Relaxed structures from a DFT study of the gas-phase insertion SiBr4 + SiHCl → SiHBrClSiBr3

They can include metastable forms and fragments. Learned potentials proposed many of the starting structures.

A free molecule (4 Br, 1 Cl, 1 H and 2 Si atoms, singlet), relaxed in ωB97X-D3(BJ):
8
pbc="F F F"
Cl -0.305 0.579 2.556
Si 0.788 0.192 0.88
H 1.773 1.272 0.682
Br 1.844 -1.724 1.074
Si -0.685 -0.029 -0.885
Br 0.454 -0.446 -2.712
Br -2.059 -1.68 -0.466
Br -1.811 1.837 -1.129
